Computed values

When PbSn2Te3 in Immm is calculated with HSE, the theoretical electronic band gap is 0.5 eV.
When LuBiO3 in R-3 (at 2 GPa) is calculated with GGA-PBEsol, the theoretical electronic band gap is 2.3 eV.